a-InGaZnO₄, O atom (of a hydroxyl; neighbours Ga at 2.09 Å (which has 5 O), In at 2.11 Å (5 O), Zn at 2.23 Å (5 O); H at 0.991 Å; 0.99 Å from the defect) at interstitial H (charge +1; as a hydroxyl; nearest metals In at 2.5 Å, Ga at 2.6 Å, Ga at 2.7 Å, Zn at 2.7 Å and In at 3.0 Å); r2SCAN with a full core hole (remark: such values missed their lab check; a learned potential made the glass); shift of the onset of the O K-edge absorption (relative to the same atom without the defect): 1.90 eV; shift of the centroid of the O K-edge absorption (relative to the same atom without the defect): 0.81 eV